Computed values

crystal & system & method & remark & ΔV (electrostatic potential averaged over atomic sites, top layer − bottom layer) [mV] \\
\hline
a parallel bilayer of GaS in AbbA BccB stacking & under a vertical pressure of 4 GPa, sites lettered from the bottom, anions in capitals & HSE06 on r²SCAN+rVV10 geometries & not checked against measurements & -20.8 \\
bilayer of GaSe-type GaInS2 (S-Ga-In-S from the bottom) on GaSe-type GaInS2 (S-In-Ga-S from the bottom) in AbbA BccB stacking & bottom-up stacking notation, uppercase anions & rev-vdW-DF2 with spin-orbit coupling & not checked against measurements & -6.5 \\
double-layer MoSi$_2$N$_4$ with no interlayer rotation and AbBcBbA BcCaCcB stacking order & out-of-plane pressure of 2 GPa, stacking labeled bottom to top, anions in uppercase & rev-vdW-DF2 with spin-orbit coupling & not checked against measurements & 195.1 \\
a bilayer of GaSe-type In2SSe (Se-In-In-S from the bottom) on GaSe-type In2SSe (S-In-In-Se from the bottom) in AbbA BccB stacking & sites lettered from the bottom, anions in capitals & rev-vdW-DF2 with spin-orbit coupling & not checked against measurements & -15.4 \\